| crystal | space group | theory | computed energy band gap [eV] |
|---|---|---|---|
| Ga2ZrBr6 | P21/c, #14 | hybrid DFT (HSE06) | 2.81 |
| C9H10N2O4S | P21 | hybrid DFT (HSE06) | 4.63 |